DFT results

[PBEsol on rescaled r2SCAN geometries] Mo (Im-3m), Cu_Mo–Cu_Mo defect pair, supercell of 108 sites, pair distance 3.24 Å, ideal sites 3.15 Å apart, 4 shared host neighbours (remark: the same calculation in r2SCAN missed its lab check on indium's pairs in Cu and Ag): E_bind (> 0 attractive, < 0 repulsive) = 0.000 eV
[RPBE on rescaled r2SCAN geometries] Ru (P6_3/mmc), F-H complex (off-center substitutional F at the Ru site, interstitial H), pair at 3.55 Å in a cell of 96 lattice sites, no bridging host atoms, 3 Ru in the first shell of F, 6 in that of H (remark: not checked against measurements; may include binding to the vacancy beside F; the interaction reaches far, so further shells and periodic images may matter): E_bind (> 0 attractive, < 0 repulsive) = 0.064 eV